Calculated properties

| formula | space group | case | method | remark | result |
|---|---|---|---|---|---|
| clean Si-Co-Si trilayer-terminated CoSi2(111) | - | surface Si atom (bonded to 3 Co and 2 Si, and to Cl of the adsorbate; level with the adsorbate-free surface's top heavy atom) beside reacted Cl2 (split into 2 × Cl (on Co and Si)), adsorption density 0.91 nm⁻² | r2SCAN ΔSCF on r2SCAN+rVV10 geometries | its lab check passed, but had no case like this; other products may be lower | binding energy E_b of the silicon 2p3/2 level with respect to the Fermi energy after calibration to one experimental line 99.45 eV; Si 2p3/2 relative binding energy (substrate line set to zero) 0.06 eV; Si 2p3/2 BE shift from the substrate line (initial-state part only) 0.19 eV; Si 2p3/2 XPS shift due to final-state effects, measured from the substrate's own peak -0.13 eV |
| AlN | P6_3mc, No. 186 | ordered substitutional alloy with Si occupying 1/8 of the N sites, wurtzite, charge-neutral Al8N7Si supercell, space group P3m1, (10-10)[-12-10] shear, other stress components relaxed | r2SCAN | - | stored elastic energy under 1.4% shear deformation 0.2 meV per atom; stored elastic energy under 3.5% shear deformation 1.5 meV per atom; stored elastic energy under 7% shear deformation 7.6 meV per atom; stored elastic energy under 10.5% shear deformation 19.6 meV per atom; stored elastic energy under 14% shear deformation 38.3 meV per atom; stored elastic energy under 17.5% shear deformation 62.9 meV per atom |
| Li2IrGa | F-43m | r2SCAN structure | LAK + Boltzmann transport with a constant relaxation time | the same calculation in r2SCAN missed its lab check on Hall coefficients for a constant mean free path; the mean Hall coefficient's sign depends on the scattering that is assumed | ordinary R_H at 295 K (low-field limit, negative if electron-like) 0.225 ×10⁻¹⁰ m³/C |
| adsorbed cyclic C(CH2CH3)CH2CH2CH2CH on the IrAl(110) surface exposing both Al and Ir | - | - | r2SCAN+rVV10//rev-vdW-DF2 | the same calculation in rev-vdW-DF2 missed its lab check | E_ad (negative = bound) -1.48 eV; formation energy referenced to gas-phase CH4 and H2 5.18 eV |
| Si(111), with one H on each top Si atom | - | etch step (*Si)SiHF2 + HF(g) → *SiH + SiHF3(g) (HF breaking the last Si-Si back bond), 1.15 nm² cell | transition-state theory on ωB97M-V//r2SCAN+rVV10 with a CCSD(T) cluster correction | r2SCAN+rVV10 missed its lab check on barriers | lg(r/s⁻¹) per free surface site at 25 °C, starting from the gas at a pressure of 1 Torr -21.1; lg(r/s⁻¹) per free surface site at 250 °C, starting from the gas at a pressure of 1 Torr -11.0; lg(r/s⁻¹) per free surface site at 600 °C, starting from the gas at a pressure of 1 Torr -5.5; log10 of the surface reaction rate constant in s⁻¹ at 25 °C, from the adsorbed state -15.7; log10 of the surface reaction rate constant in s⁻¹ at 250 °C, from the adsorbed state -4.1 |
| gas-phase dissociative ionization e⁻ + Se(OH)(OMe) → Se(OH)⁺ + OCH3 + 2 e⁻ | - | - | r2SCAN-D4//ωB97X-D3(BJ) | not checked against measurements | thermochemical threshold E_th(0 K) 11.34 eV |
| single Pd atom on free-standing monolayer 1H-MoS2 with a V_MoS6 vacancy complex (one Mo and its six S neighbours missing) | - | - | rev-vdW-DF2 on r2SCAN+rVV10 geometries | the same calculation in r2SCAN+rVV10 missed its lab check; the empty opening is metastable | E_sheet + E_free atom − E_sheet+atom at the most stable site 5.65 eV; relative energy of the deepest site (zero: adatom on pristine sheet) -3.30 eV |
| reaction CFClBr2(g) + e⁻ → CClBr2(g) + F⁻(g) | - | - | PBE0-D3(BJ)//ωB97X-D3(BJ) | not checked against measurements | thermochemical threshold E_th(0 K) 1.07 eV |
| Gd,F-codoped polar orthorhombic ZrO2 (Pca2₁) with Gd on 3.12% of cation sites and F on 1.56% of anion sites | - | fully relaxed Zr31GdO63F supercell, one special quasi-random structure | LDA | not checked against measurements | cell length a 5.222 Å; b-axis lattice parameter 5.028 Å; unit-cell edge c 5.045 Å |
| MgCl2(10-14) | - | reaction Mg* + Cl* + H2O(g) → Mg(OH)* + HCl(g) at a top Mg atom (originally bonded to 5 Cl), 1.56 nm² cell | HSE06-D3(BJ)//r2SCAN+rVV10 | not checked against measurements | energy change on ligand uptake 0.13 eV |
| I/NiAl(110) with 13.0 I atoms nm⁻² adsorbed on the originally clean surface | - | 0.92 nm² supercell | r2SCAN+rVV10 | a rebuilt layer, which a real surface needn't reach | pre-modification mean Bader charge of surface Al that becomes bonded to 1 added I 1.51 e; mean net atomic charge (Bader) after modification, surface Al with 1 added I neighbors 1.69 e; avg. Al-Ni back bond length, surface before modification, intact bonds, surface Al with 1 added I 2.513 Å; post-modification average Al–Ni back-bond distance (unbroken bonds) at surface Al sites with 1 added I 2.470 Å |
| surface reaction cyclo[C(CH2CH3)(O)CHCCHCHCH](a) → CH3CH2C(O)CHCCHCHCH(a) on the Ru(0001) facet | - | - | harmonic transition-state theory on rev-vdW-DF2 | this method missed its lab check on barriers | log10 of the rate constant of the forward reaction in s⁻¹ at 200 °C 5.2; log10 of the rate constant of the forward reaction in s⁻¹ at 300 °C 6.6; log10 of the rate constant of the forward reaction in s⁻¹ at 400 °C 7.6; log10 of the reverse rate constant in s⁻¹ at 300 °C -0.7 |